Simulation summary

formula	space group	case	theory	Cu-induced change in net cell magnetic moment (one atom added) [Bohr magnetons]
Ni$_{9}$GaB$_{8}$	Cmcm, #63	Cu$_{\mathrm{i}}$	r²SCAN	0.00